Calculated properties

Task: estimate the HSE06 hybrid DFT result for As migration by the interstitial mechanism in BN (space group F-43m) (path: the lowest for long-range travel, charge -1) (remark: not checked against measurements).
Answer: diffusion energy barrier 6.90 eV

Q: What does RPBE//rev-vdW-DF2 give for AlH(CH<sub>3</sub>)<sub>2</sub>* → Al(CH<sub>3</sub>)<sub>2</sub>* + H* on Al-terminated θ-CuAl<sub>2</sub>(001) with 9.6 Cl/nm² preadsorbed (slab area 1.46 × 10⁻¹⁴ cm² per cell) (remark: the layer has a lower arrangement that the search missed; the surface itself rearranges; the layer rearranges into a higher form than its reference, and a lower one may exist; may include a further rebuilding of the surface; any barrier to entering the layer is left out)?
A: The apparent activation energy relative to the gas-phase reactant is -0.13 eV.

Task: estimate the HSE06 on r2SCAN geometries result for an O atom (bonded to 3 In and 1 Zn; 3.84 Å from the defect) at an O vacancy (charge +2; the missing O was bonded to 2 In and 2 Zn; nearest metals In at 2.1 Å, Zn at 2.2 Å, In at 2.6 Å, Zn at 2.8 Å and In at 3.4 Å) in amorphous oxide with a metal composition of In:Ga:Zn = 5:1:3 (remark: such values missed their lab check; a learned potential made the glass).
Answer: NQCC C_Q for ¹⁷O -2.39 MHz

Q: What does r2SCAN+rVV10 give for Ga:ZrO<sub>2</sub> in the antipolar Pbca phase, 6.25 cation% Ga, with compensating V_O on 1.56% of O sites (epitaxially strained to the (111) plane of the polar phase at +2% biaxial strain, in its own lowest-energy orientation, single Zr<sub>30</sub>Ga<sub>2</sub>O<sub>63</sub> SQS)?
A: The Ga effective coordination number is 4.7, the mean bond length at Ga sites is 1.966 Å, the Zr effective coordination number is 6.7, the mean bond length at Zr sites is 2.156 Å, the O effective coordination number is 3.3 and the mean bond length at O sites is 2.142 Å.

Q: What does LAK on r2SCAN geometries give for a Zn atom (bonded to 3 O; 2.99 Å from the defect) at an O vacancy with one H 2.8 Å away (charge -1; as H on metal; the missing O was bonded to 1 Ga and 2 Zn; the metals nearest to the vacant site are Zn at 1.5 Å, Ga at 1.6 Å, Zn at 1.9 Å, Zn at 3.2 Å and Zn at 3.5 Å) in a-GaZnO (Ga:Zn = 1:5) (remark: such values missed their lab check; a learned potential made the glass; metals trap two of the electrons, and in HSE06 such forms are almost never as stable as charge +1)?
A: The QCC C_Q for Zn-67 is 57.9 MHz.

Q: What does r2SCAN+rVV10 give for a free-standing (100) film of 8 cation layers cut from tetragonal (P42/nmc) ZrO2 (indexed on a 3.6 × 3.6 × 5.2 Å cell, with 3 × (O added as a peroxide) on each face per 37 Å² cell) (remark: not checked against measurements; it may have no barrier to the lower form; only metastable)?
A: The average nearest-neighbour bond length in cation plane 7 starting from the higher-vacuum-level face is 2.145 Å and the average nearest-neighbour bond length in cation plane 8 starting from the higher-vacuum-level face is 2.156 Å.

Task: estimate the G0W0@ωB97X-D3(BJ)//ωB97X-D3(BJ) result for gaseous BiF3 (name: bismuth trifluoride) (remark: not checked against measurements).
Answer: BE of occupied level 2 (levels counted from the highest, degeneracies grouped) 14.3 eV, BE of occupied level 3 (levels counted from the highest, degeneracies grouped) 14.6 eV, BE of occupied level 4 (levels counted from the highest, degeneracies grouped) 15.3 eV, BE of occupied level 5 (levels counted from the highest, degeneracies grouped) 15.8 eV, BE of occupied level 6 (levels counted from the highest, degeneracies grouped) 20.8 eV and BE of occupied level 7 (levels counted from the highest, degeneracies grouped) 35.6 eV

Q: What does HISS give for a B atom occupying a Ga lattice site paired with a Fe atom occupying a Ga lattice site (B<sub>Ga</sub>–Fe<sub>Ga</sub>) in wurtzite gallium mononitride (net magnetization 5 μB (q = 0), 4 μB (q = -1))?
A: The total mass-weighted distortion ΔQ (0/-1) is 1.02 amu^½ Å and the maximum displacement of any atom between the q = 0 and q = -1 geometries is 0.09 Å.

Q: What does PBEsol on HSE06 geometries give for a substitutional In atom paired with a substitutional S atom (In<sub>Si</sub>–S<sub>Si</sub>) in diamond cubic elemental silicon (space group Fd-3m, No. 227) (charge 0, spin 1/2, about C3v symmetry, nucleus: Si with 4 Si at 2.35 to 2.36 Å, 3.86 Å from the atom with the most spin, mean of 3 alike) (remark: probably depends on the cell's size; the isotropic part lacks core polarization)?
A: The ²⁹Si isotropic hf coupling (A<sub>xx</sub> + A<sub>yy</sub> + A<sub>zz</sub>)/3 is -10.7 MHz and the axial component b of the ²⁹Si hyperfine tensor (A∥ = a + 2b) is -0.58 MHz.

Task: estimate the HSE06 on r2SCAN geometries result for an O atom (bonded to 4 Zn; 3.19 Å from the defect) at an O vacancy holding one H (charge -1; as H on metal; the missing O was bonded to 2 In and 2 Zn; nearest metals Zn at 2.0 Å, In at 2.0 Å, Zn at 2.2 Å, In at 2.4 Å and Zn at 3.1 Å) in amorphous oxide with a metal composition of In:Ga:Zn = 5:1:6 (remark: such values missed their lab check; a learned potential made the glass; it may ionize in a larger cell; metals trap two of the electrons, and in HSE06 such forms are almost never as stable as charge +1; the sign means little, as η is near 1).
Answer: NQCC C_Q for ¹⁷O 2.33 MHz

Task: estimate the HSE06 hybrid DFT result for a Na atom occupying an In lattice site (Na<sub>In</sub>) in bixbyite diindium trioxide (space group Ia-3, No. 206) (In sublattice position coordinated by 6 O atoms, mean separation 2.18 Å, total spin magnetization 1 μB (charge state -1), 0 μB (charge state -2)) (remark: one charge is never the lowest (negative U); the host also self-traps holes; such energies were too low in their lab check).
Answer: vertical photoionisation energy for hole release from charge state -1 2.32 eV

Q: What does r2SCAN on r2SCAN+rVV10 geometries give for a surface Al atom (bonded to 3 N and F; 1.8 Å below the adsorbate-free surface's top heavy atom; one of 2 alike) beside intact adsorbed PH3 on AlN(0001) with 0.75 F per top-layer Al atom (areal coverage of 1.00 per square nanometer) (remark: the slab has an unscreened polarization field; a bond of the surface opens)?
A: The ground-state partial charge on Al from Bader analysis is 2.42 e, the Bader charge on Al in the core-hole state, including the charge of the hole is 2.67 e and the full span of initial-state Al 2p3/2 XPS shifts within the set of like atoms (highest − lowest) is 0.12 eV.

Q: What does rev-vdW-DF2//r2SCAN+rVV10 give for the reaction Sn(SCH3)3* + F* + CH3SH(g) → Sn(SCH3)4* + HF(g) at a top Sn atom (originally bonded to 5 O and 1 F) on rutile SnO<sub>2</sub>(110) fluorinated to a coverage of 9.3 F atoms/nm² (periodic surface cell, 1.29 nm² in area) (remark: not checked against measurements; a state may be metastable; sensitive to the slab's thickness)?
A: The ΔE<sub>uptake</sub> of the ligand is 1.00 eV.

Task: estimate the ωB97M(2) with measured sublimation enthalpies result for the reaction Ru(cymene)(chd)(g) + 5/2 (CH3)3CNH2(g) → Ru(s) + 47/4 C2H4(g) + 5/2 HCN(g) (chd: 1,3-cyclohexadiene, cymene: p-cymene) (remark: the same calculation in ωB97M-V missed its lab check).
Answer: change in enthalpy on reaction, ΔH, at 298 K 12.63 eV

Task: estimate the DD-PBE0 on HSE06 geometries result for an Os atom occupying a Ga lattice site (Os<sub>Ga</sub>) in ZB gallium monoarsenide (charge 0, spin 1/2, about C3v symmetry, nucleus: As with 4 Ga at 2.45 Å, 6.12 Å from the atom with the most spin, mean of 3 alike) (remark: sensitive to the k-mesh; rough, as it's sensitive to the k-mesh).
Answer: C<sub>Q</sub>(⁷⁵As) 8.32 MHz

Task: estimate the rev-vdW-DF2 result for an ordered monolayer of the carboxylic acid C13H26O2 (R-COOH → RCOO* + ½ H2, R = dodecyl) on bare WC(0001), ending in W (5.47 molecules per nm², 2 per cell) (remark: this kind of calculation missed its lab check; such changes were mostly too negative; a carboxylate has bent over, and binds through its carbon too).
Answer: WF shift vs. uncoated substrate -1.25 eV

Task: estimate the r2SCAN meta-GGA result for an O atom (bonded to 3 Zn; 3.07 Å from the defect) at an O vacancy (charge 0; the missing O was bonded to 1 Ga and 3 Zn; nearest metals Zn at 1.7 Å, Zn at 1.8 Å, Zn at 1.9 Å, Ga at 3.0 Å and Zn at 3.2 Å) in a-GaZnO (Ga:Zn = 1:2) (remark: such values missed their lab check; a learned potential made the glass; includes a lasting rearrangement of the glass).
Answer: NQCC C_Q for ¹⁷O 4.43 MHz and EFG asymmetry parameter η 0.81

Task: estimate the LDA on r2SCAN+rVV10 geometries result for a free-standing (100) film of 6 cation layers cut from polar orthorhombic (Pca21) Hf0.5Zr0.5O2 (polar axis c, Hf and Zr in alternate planes, 1×2 cell, bare, doped with 2 Lu for Hf and 1 O vacancy per 51 Å² cell, dopants in the outermost cation layer at the face with the lower vacuum level before doping) (remark: not checked against measurements; the doped film is only metastable).
Answer: Lu substitution energy, bixbyite-structure Lu<sub>2</sub>O<sub>3</sub> consumed and monoclinic HfO<sub>2</sub> produced 0.020 eV per Lu and doping-induced change in the vacuum-level step (face with the higher undoped vacuum level minus face with the lower) 0.64 eV

Q: What does r2SCAN+rVV10 give for a β-Ga<sub>2</sub>O<sub>3</sub>(001) slab in vacuum (6 cation layers, bulk space group C2/m) (Miller indices referred to a 12.2 × 3.0 × 5.8 Å cell, under -2% biaxial strain, clean surfaces) (remark: not checked against measurements)?
A: The surface stress f along the 2.98 Å cell axis (f > 0 for tension) is 0.94 N/m and the surface stress perpendicular to the 2.98 Å cell edge (tensile positive) is 2.86 N/m.

Q: What does r2SCAN-D4/SMD//B3LYP-D4 give for H<sub>2</sub>O + SnF<sub>3</sub>(OSi(OH)<sub>3</sub>) → Si(OH)<sub>4</sub> + SnF<sub>3</sub>(OH) (in water) (pure water as a continuum only, non-dissociated solutes at 1 mol/L) (remark: checked against only a few measurements)?
A: The Gibbs free energy change for the reaction at 25 °C is -15.1 kJ mol⁻¹.

Q: What does r2SCAN+rVV10 give for the band of the C-H stretch of CH2 bonded to C and N (mixed with the symmetric C-H stretch of CH3 bonded to N; the lower in wavenumber of 2 such; 2 modes per cell) at the reacting site before the step N-Hf(NH2)(NEtMe)2* + NH3 → N-Hf(NH2)2(NEtMe)* + HNEtMe (earlier: Hf(NEtMe)4 binds at N-H and loses NEtMe as HNEtMe, then NH3 replaces the grafted group's NEtMe with NH2, releasing HNEtMe) on β-Si3N4(0001) with 6.0 NH2 and 6.0 NH per nm² (1.5 nm² cell)?
A: The avg. bond length (stretching bonds) is 1.105 Å, the longitudinal interatomic force constant (Cartesian IFC) of the bond is 26.2 eV/Å² and the contribution of the assigned motion to the band is 58 %.

Task: estimate the DFT (PBEsol) result for Y-doped ferroelectric HfO<sub>2</sub> (Pca21, 12.5% cation substitution, 3.12% of O sites vacant for charge compensation) with dopants filling adjacent (001) cation planes one after another (no applied stress, Hf<sub>28</sub>Y<sub>4</sub>O<sub>62</sub> supercell, polarization reversed uniformly by way of the tetragonal phase) (remark: a more distorted form of the stress-free polar phase is lower).
Answer: ferroelectric polarization P<sub>s</sub> along c, half of the total reversal 2P_s 41.6 μC cm⁻²

Task: estimate the r2SCAN molecular dynamics result for one impact of a neutral 50 eV Ar atom on reconstructed a-SiO<sub>2</sub> surface with F (normal incidence, on a line 0.81 Å from F at the top and 1.47 Å from Si 1.3 Å below the top, slab at 0 K, depth measured down from the highest host atom, negative above it) (remark: one trajectory, not a mean; a learned potential made the glass).
Answer: distance between the projectile and the closest atom at time 24.6 fs 2.21 Å, distance between the projectile and the closest atom at time 31.2 fs 2.63 Å, distance between the projectile and the closest atom at time 67.4 fs 1.87 Å, distance between the projectile and the closest atom at time 187.8 fs 2.17 Å, distance between the projectile and the closest atom at time 421.1 fs 2.90 Å and distance between the projectile and the closest atom at time 670.5 fs 2.53 Å

Q: What does r2SCAN meta-GGA give for the recoil ejection of SiH from the surface of 4H SiC (0001) slab with one H on every top Si atom (recoil group: whole SiH, direction: outward normal, Si-C bonds to surface: 3, depth of group's Si below highest atom: 1.49 Å, cell: 0.98 nm², temperature: 0 K)?
A: The mean d_Si-C to the surface prior to the kick is 1.88 Å, the r(Si–H) within the group, before the kick is 1.49 Å and the group Bader charge q<sub>Bader</sub> before recoil is 2.05 e.